Computed values

Task: estimate the AM05 result for rhombohedral Li2TaSbO6 (R-3).
Answer: direction-averaged hole mass m_h (harmonic mean) 2.211 m_e, arithmetic mean of the Voigt and Reuss shear moduli 98.00 GPa, VRH Young's modulus 239.7 GPa, C11 269.0 GPa and C12 52.36 GPa

Q: What does PBE+U give for orthorhombic CdBeF4 (Cmmm)?
A: The direction-averaged hole mass m_h (harmonic mean) is 1.587 m_e.

Task: estimate the DFT (PBE) result for rhombohedral Sc3InO6 (R3) (remark: doubtful).
Answer: direction-averaged hole mass m_h (harmonic mean) 2.277 m_e

Task: estimate the DFT (PBE) result for trigonal La2YScO6 (P3m1).
Answer: direction-averaged hole mass m_h (harmonic mean) 4.103 m_e

Q: What does AM05 give for ThPtSn (F-43m) (remark: doubtful)?
A: The direction-averaged hole mass m_h (harmonic mean) is 0.325 m_e.

Task: estimate the DFT (LDA) result for monoclinic SnZnO2 (Cm).
Answer: direction-averaged hole mass m_h (harmonic mean) 0.362 m_e

Task: estimate the DFT (r2SCAN) result for tausonite (SrTiO3) (ε = +2% along [001], all other strain components zero) (remark: doubtful).
Answer: direction-averaged hole mass m_h (harmonic mean) 1.183 m_e

Q: What does optB88-vdW give for monoclinic SnCdZn2O4 (Pm)?
A: The direction-averaged hole mass m_h (harmonic mean) is 1.400 m_e.

Q: What does RPBE give for hexagonal ordered YGa0.5Al0.5O3 (P-6m2)?
A: The direction-averaged hole mass m_h (harmonic mean) is 1.204 m_e.

Q: What does DFT (PBE) give for rhombohedral ordered Al0.5In1.5O3 (R3) (remark: doubtful)?
A: The direction-averaged hole mass m_h (harmonic mean) is 1.727 m_e.

Task: estimate the mBJ result for NaLaHf2O6 (I-42m).
Answer: direction-averaged hole mass m_h (harmonic mean) 1.583 m_e

Task: estimate the rSCAN result for a two-dimensional (2D) nanosheet of InI3.
Answer: direction-averaged hole mass m_h (harmonic mean) 0.661 m_e

Measurements on GaN (phase not stated) at ambient pressure find a hole mass of 0.6 m_e (4 K).
Q: What does optB88-vdW give for zinc-blende GaN (F-43m) (at 3 GPa)?
A: The direction-averaged hole mass m_h (harmonic mean) is 0.347 m_e.

Q: What does PBE+D3(BJ) give for monoclinic W2MoS6 (Cm)?
A: The direction-averaged hole mass m_h (harmonic mean) is 0.632 m_e.

Q: What does DFT (PBEsol) give for tetragonal Li4BN2Cl (P4/mmm) (remark: doubtful)?
A: The direction-averaged hole mass m_h (harmonic mean) is 1.747 m_e.

Task: estimate the DFT (PBE) result for monoclinic ordered Zr0.5Ti0.5O2 (P2_1/m).
Answer: direction-averaged hole mass m_h (harmonic mean) 2.064 m_e

Task: estimate the DFT (PBEsol) result for a sheet of GeS (+2.4% biaxial strain in its plane).
Answer: direction-averaged hole mass m_h (harmonic mean) 0.271 m_e, strain-induced change in total energy 8.052 meV/atom and mean in-plane stress (σ_xx + σ_yy)/2 (negative in compression) 1.423 N/m

Q: What does DFT (PBE) give for rhombohedral GaAlO3 (R3c) (biaxially strained by +0.5% in the (0001) plane)?
A: The direction-averaged hole mass m_h (harmonic mean) is 1.560 m_e.

Task: estimate the r2SCAN+D3(BJ)-ATM result for trigonal ZrSiC2 (P3m1) (biaxially strained by -0.8% in the (0001) plane).
Answer: direction-averaged hole mass m_h (harmonic mean) 1.113 m_e

Q: What does PBE+D3 give for orthorhombic BeCl2 (Ibam) (constrained to the BeBr2 lattice)?
A: The direction-averaged hole mass m_h (harmonic mean) is 3.604 m_e.

Q: What does DFT (PBE) give for orthorhombic HfTeO4 (Cmmm)?
A: The direction-averaged hole mass m_h (harmonic mean) is 2.756 m_e.

Q: What does TASK give for orthorhombic AgTlTe (Pnma) (biaxially strained by +1.6% in the (001) plane) (remark: doubtful)?
A: The direction-averaged hole mass m_h (harmonic mean) is 0.675 m_e.

Task: estimate the DFT (PBE) result for monoclinic Ca3Ga2N4 (C2/c).
Answer: direction-averaged hole mass m_h (harmonic mean) 0.543 m_e

Q: What does PBE+D3(BJ) give for 1T-HfSe2 (P-3m1) (+0.5% biaxial strain in the (0001) plane) (remark: doubtful: the gap is so narrow that the bands may be inverted)?
A: The direction-averaged hole mass m_h (harmonic mean) is 0.379 m_e.